DFT results

compound	space group	system	functional	remark	result
two-layer pseudowollastonite (CaSiO3)	-	Zn_Si defect (site 2 of 2), 1 in every 6 substituted	DD-r2SCANH	doubtful	calculated maximum gap around the Fermi energy 5.448 eV
Gd4Sr3O9	R3	Sr_i[0] defect, 32 atoms/cell	DD-r2SCANH	-	calculated maximum gap around the Fermi energy 3.763 eV; calculated highest occupied to lowest unoccupied eigenvalue gap 0.458 eV; net spin magnetisation per cell 56 μB; largest on-site spin moment 7.010 μB